First-principles data

formula & space group & system & functional & result \\
\hline
W & Pm-3n & Pb substituting for W (12-fold site), 1 in 32 & GAM & DOS within ~0.4 eV of EF 0.535 states/eV per atom \\
As₃Sr₅ & P6₃/mcm, no. 193 & strontium-site barium (Ba_Sr) (3-fold site), 1 out of 20 & r2SCAN+SOC & DOS within ~0.4 eV of EF 0.250 states/eV per atom \\
Mg₄Zn₃ & R3̄, no. 148 & - & vdW-DF2 & DOS within ~0.4 eV of EF 0.319 states/eV per atom \\
Ba₂PtSi & Amm2, no. 38 & silicon-site germanium (Ge_Si), 1 out of 8 & r²SCAN & DOS within ~0.4 eV of EF 0.573 states/eV per atom \\
BPt₃ & P6₃22, no. 182 & - & WC & DOS within ~0.4 eV of EF 0.420 states/eV per atom \\
MoVSe2Te2 & P-6m2 & Ta substituting for V, 1 in 4 & rev-vdW-DF2 & DOS within ~0.4 eV of EF 0.522 states/eV per atom; spin polarization ratio near the Fermi energy -16.40 %; total magnetic moment per cell 3.052 Bohr magnetons; maximum site-projected spin moment 0.913 Bohr magnetons \\
CMo₂NTa₂ & P3̄m1, no. 164 & carbon-site oxygen (O_C), 1 out of 4 & vdW-DF3-opt1 & DOS within ~0.4 eV of EF 0.613 states/eV per atom \\
YCuAl & P31m & In substituting for Al, 1 in 9 & optB88-vdW & DOS within ~0.4 eV of EF 0.588 states/eV per atom \\